Computed values

- gas-phase reaction Hf(N(CH3)2)3Cp + cyclo[NHSiH2NHSiH2] → Hf(cyclo[NSiH2NHSiH2])(N(CH3)2)2Cp + HN(CH3)2, second reactant: a molecular model of a silazane ring of two Si; surface modeled: silicon nitride: PBE0-D3(BJ)//ωB97X-D3(BJ) (remark: not checked against measurements; a structure keeps a stray imaginary mode) activation enthalpy ΔH‡ at 298 K for the singlet pathway from isolated reactants 2.1 kJ/mol
- gas-phase protolysis Ir(EtCp)(cod) + HCOOH → Ir(HCOO)(cod) + EtCpH, EtCpH: 1-ethylcyclopentadiene, cod: 1,5-cyclooctadiene: ωB97M-V//ωB97X-D3(BJ) (remark: this method missed its lab check on activation energies) activation enthalpy ΔH‡ at 298 K for the singlet pathway from isolated reactants 110.6 kJ/mol